Computed values

[r2SCAN+rVV10] SrMn2P2 in I4/mmm: calculated density = 4.44 g/cm3, E_compound − E_competing phases = -146 meV/atom, cohesive energy = 4.19 eV/atom
[DFT-r2SCAN] CaY2O4 in Fd-3m: calculated density = 4.23 g/cm3, E_compound − E_competing phases = 57 meV/atom, cohesive energy = 6.73 eV/atom
[DFT-r2SCAN] BaPbMgF6 in I4mm: calculated density = 6.23 g/cm3, E_compound − E_competing phases = -9 meV/atom, cohesive energy = 4.86 eV/atom
[r2SCAN+U+rVV10] LiMnTiCl6 in P312: calculated density = 2.70 g/cm3
[DFT-r2SCAN] Ca4LaO(BO3)3 (lanthanum calcium oxyborate) in Cm: calculated density = 3.51 g/cm3, E_compound − E_competing phases = 1 meV/atom, cohesive energy = 6.51 eV/atom
[DFT-r2SCAN] LiBa2Mg3 in P6_3/mmc: calculated density = 2.88 g/cm3, E_compound − E_competing phases = 12 meV/atom, cohesive energy = 1.86 eV/atom, D(EF) = 0.90 per eV per atom
[DFT-PBE] Ca3BrCl2F3 in C2/m: calculated density = 2.89 g/cm3, E_compound − E_competing phases = 11 meV/atom, cohesive energy = 4.60 eV/atom
[r2SCAN+U] BaMn5O6 in P31m: calculated density = 4.77 g/cm3
[DFT-r2SCAN] δ-yttrium dihydride: calculated density = 4.29 g/cm3, cohesive energy = 3.73 eV/atom, D(EF) = 0.216 per eV per atom; vs experimental value: density = 4.237 g/cm³
[DFT-r2SCAN] CrNiRh in P4mm: calculated density = 9.45 g/cm3, E_compound − E_competing phases = 71 meV/atom, cohesive energy = 4.56 eV/atom, D(EF) = 1.29 per eV per atom
[DFT-r2SCAN] Na2Tl5Bi in I4/mmm: calculated density = 9.24 g/cm3, cohesive energy = 1.99 eV/atom, D(EF) = 0.47 per eV per atom
[vdW-DF-cx] ordered Zr0.5Ti0.5Se2S in Pm: calculated density = 5.13 g/cm3, E_compound − E_competing phases = 26 meV/atom